[ωB97M-V//ωB97X-D3(BJ)] precursor complex for gas-phase formation of WO(NH2NH)(OH)Cl2 by addition of WO2Cl2 and N2H4, singlet (remark: not checked against measurements): enthalpy relative to the separated reactants at 298 K = -97.1 kJ/mol
[ωB97M-V//ωB97X-D3(BJ)] reactant complex (RC) for HF + Si(OCH3)(OSiH3)3 → CH3OH + SiF(OSiH3)3 in the gas phase, singlet; second reactant: a molecular model of a methoxy group; surface modeled: silica (remark: not checked against measurements): enthalpy relative to the separated reactants at 298 K = -34.1 kJ/mol
[r2SCAN-D4//ωB97X-D3(BJ)] reactant complex of the gas-phase oxidative addition Pt(acac)2 + HCl → PtH(acac)2Cl, singlet; acac: acetylacetonate (remark: not checked against measurements): enthalpy relative to the separated reactants at 298 K = -30.2 kJ/mol
[PW6B95-D3(BJ)//ωB97X-D3(BJ)] AlH(CH3)2···Cl pre-reaction complex for gas-phase abstraction leading to AlH(CH2)(CH3) + HCl, doublet (remark: not checked against measurements): enthalpy relative to the separated reactants at 298 K = -198.3 kJ/mol
[ωB97M-V//ωB97X-D3(BJ)] pre-reaction complex of the gas-phase ligand exchange WOCl4 + BH3 → WH(O)Cl3 + BH2Cl, singlet (remark: not checked against measurements): enthalpy relative to the separated reactants at 298 K = -42.5 kJ/mol
[PW6B95-D3(BJ)//ωB97X-D3(BJ)] pre-reaction complex of the gas-phase ligand exchange WO2Cl2 + BH3 → WH(O)2Cl + BH2Cl, singlet (remark: not checked against measurements): enthalpy relative to the separated reactants at 298 K = -101.0 kJ/mol
[PBE0-D3(BJ)//ωB97X-D3(BJ)] reactant complex of the gas-phase ligand exchange Ni(tmeda)Cl2 + AlH(CH3)2 → NiH(tmeda)Cl + Al(CH3)2Cl, triplet; tmeda: tetramethylethylenediamine (remark: not checked against measurements): enthalpy relative to the separated reactants at 298 K = -92.2 kJ/mol
[ωB97M-V//ωB97X-D3(BJ)] reactant complex of the gas-phase abstraction Rh(EtCp)(chd) + H → Rh(cyclo[C(CHCH3)CHCHCHCH])(chd) + H2, doublet; chd: 1,3-cyclohexadiene (remark: not checked against measurements): enthalpy relative to the separated reactants at 298 K = -116.6 kJ/mol
[ωB97M-V//ωB97X-D3(BJ)] pre-reaction complex of the gas-phase ligand exchange Ga(C2H5)3 + AlCl3 → Ga(C2H5)2Cl + Al(C2H5)Cl2, singlet (remark: not checked against measurements): enthalpy relative to the separated reactants at 298 K = -44.4 kJ/mol
[ωB97M-V//ωB97X-D3(BJ)] pre-reaction complex of the gas-phase ligand exchange Co(CH2CHCH2)(CO)3 + AlH3 → CoH(CO)3 + AlH2(CH2CHCH2), singlet (remark: not checked against measurements): enthalpy relative to the separated reactants at 298 K = -46.1 kJ/mol
[PW6B95-D3(BJ)//ωB97X-D3(BJ)] intermediate formed when IrF6 undergoes gas-phase ligand exchange with SiH2I2 to yield IrF5I and SiH2FI, quartet, whose only reacting bonds are the old Ir-F and the new Si-F (remark: not checked against measurements; strong spin-orbit coupling is left out): enthalpy relative to the separated reactants at 298 K = -94.0 kJ/mol
[PBE0-D3(BJ)//ωB97X-D3(BJ)] the reactant complex of the gas-phase silylation AlCl3 + SiHCl3 → Al(SiCl3)Cl2 + HCl, singlet (remark: not checked against measurements): enthalpy relative to the separated reactants at 298 K = -38.7 kJ/mol
[r2SCAN-D4//ωB97X-D3(BJ)] reactant complex of the gas-phase reaction MoH2Cp2 + C6H5OH → MoH(OC6H5)Cp2 + H2, singlet; second reactant: a molecular model of a phenolic hydroxyl; surface modeled: an oxidised carbon mask, or a resist (remark: not checked against measurements): enthalpy relative to the separated reactants at 298 K = -36.7 kJ/mol
[r2SCAN-D4//ωB97X-D3(BJ)] pre-reaction complex of the gas-phase ligand exchange Ti(CH3)Cl3 + AlH3 → TiHCl3 + AlH2(CH3), singlet (remark: not checked against measurements): enthalpy relative to the separated reactants at 298 K = -84.5 kJ/mol
[ωB97M-V//ωB97X-D3(BJ)] product complex for the gas-phase ligand-exchange reaction NbF5 + AlH(CH3)2 → NbHF4 + Al(CH3)2F, singlet (remark: not checked against measurements): enthalpy relative to the separated reactants at 298 K = -157.4 kJ/mol
[PW6B95-D3(BJ)//ωB97X-D3(BJ) (ωB97X-V for some structures)] reactant complex of the gas-phase abstraction Ru(chd)(CO)3 + OH → Ru(cyclo[CH2CHCHCHCHCH])(CO)3 + H2O, doublet; chd: 1,3-cyclohexadiene (remark: not checked against measurements): enthalpy relative to the separated reactants at 298 K = -109.1 kJ/mol